Calculated properties

Q: What does r²SCAN+rVV10 give for HfTiS6 in Pm?
A: The rms atomic displacement of hafnium per Cartesian direction at 298 K is 0.078 Å, the rms atomic displacement of titanium per Cartesian direction at 298 K is 0.082 Å and the rms atomic displacement of sulfur per Cartesian direction at 298 K is 0.098 Å.

Q: What does r²SCAN+U give for Sr3MnTiO7 in I4mm?
A: The rms atomic displacement of strontium per Cartesian direction at 298 K is 0.073 Å, the rms atomic displacement of manganese per Cartesian direction at 298 K is 0.053 Å, the rms atomic displacement of titanium per Cartesian direction at 298 K is 0.059 Å and the rms atomic displacement of oxygen per Cartesian direction at 298 K is 0.082 Å.

Task: estimate the r²SCAN result for BaZn2Si2 in I4/mmm.
Answer: rms atomic displacement of barium per Cartesian direction at 298 K 0.087 Å, rms atomic displacement of zinc per Cartesian direction at 298 K 0.102 Å and rms atomic displacement of silicon per Cartesian direction at 298 K 0.086 Å

Task: estimate the r²SCAN result for Be3(PO4)2·2H2O in C2/c.
Answer: rms atomic displacement of beryllium per Cartesian direction at 298 K 0.087 Å, rms atomic displacement of hydrogen per Cartesian direction at 298 K 0.194 Å, rms atomic displacement of phosphorus per Cartesian direction at 298 K 0.071 Å and rms atomic displacement of oxygen per Cartesian direction at 298 K 0.100 Å

Task: estimate the r²SCAN+U result for gamma-Co2SiO4.
Answer: rms atomic displacement of cobalt per Cartesian direction at 298 K 0.065 Å, rms atomic displacement of silicon per Cartesian direction at 298 K 0.056 Å and rms atomic displacement of oxygen per Cartesian direction at 298 K 0.069 Å

Task: estimate the r²SCAN result for Na4B2O5 in C2/c.
Answer: rms atomic displacement of sodium per Cartesian direction at 298 K 0.115 Å, rms atomic displacement of boron per Cartesian direction at 298 K 0.089 Å and rms atomic displacement of oxygen per Cartesian direction at 298 K 0.109 Å

Q: What does r²SCAN give for CdPtF6 in R-3?
A: The rms atomic displacement of cadmium per Cartesian direction at 298 K is 0.127 Å, the rms atomic displacement of platinum per Cartesian direction at 298 K is 0.111 Å and the rms atomic displacement of fluorine per Cartesian direction at 298 K is 0.151 Å.

Q: What does r²SCAN+U give for Mg5NiO6 in C2/m?
A: The rms atomic displacement of magnesium per Cartesian direction at 298 K is 0.063 Å, the rms atomic displacement of nickel per Cartesian direction at 298 K is 0.058 Å and the rms atomic displacement of oxygen per Cartesian direction at 298 K is 0.063 Å.

Task: estimate the r²SCAN result for MgIn2(BO3)2 in P-1.
Answer: rms atomic displacement of magnesium per Cartesian direction at 298 K 0.087 Å, rms atomic displacement of indium per Cartesian direction at 298 K 0.089 Å, rms atomic displacement of boron per Cartesian direction at 298 K 0.083 Å and rms atomic displacement of oxygen per Cartesian direction at 298 K 0.094 Å

Task: estimate the r²SCAN result for V2S3 in P-1.
Answer: rms atomic displacement of vanadium per Cartesian direction at 298 K 0.089 Å and rms atomic displacement of sulfur per Cartesian direction at 298 K 0.081 Å

Q: What does r²SCAN+rVV10 give for CsPdCl3 in Ibam?
A: The rms atomic displacement of cesium per Cartesian direction at 298 K is 0.180 Å, the rms atomic displacement of palladium per Cartesian direction at 298 K is 0.167 Å and the rms atomic displacement of chlorine per Cartesian direction at 298 K is 0.204 Å.

Task: estimate the r²SCAN result for spinel ZnCr2Se4.
Answer: rms atomic displacement of zinc per Cartesian direction at 298 K 0.096 Å, rms atomic displacement of chromium per Cartesian direction at 298 K 0.079 Å and rms atomic displacement of selenium per Cartesian direction at 298 K 0.081 Å